According to r2SCAN, Sc₆PtGa₂ intermetallic (No. 71) has a Sc 3d PDOS at EF (states/eV/Sc atom) of 0.57, a Pt 5d PDOS at EF (states/eV/Pt atom) of 0.058, a Ga 4s PDOS at EF (states/eV/Ga atom) of 0.015 and a Ga 4p PDOS at EF (states/eV/Ga atom) of 0.62.
At the r2SCAN level, Co₃Pt intermetallic (No. 47) shows a Co 3d PDOS at EF (states/eV/Co atom) of 0.75 and a Pt 5d PDOS at EF (states/eV/Pt atom) of 0.31.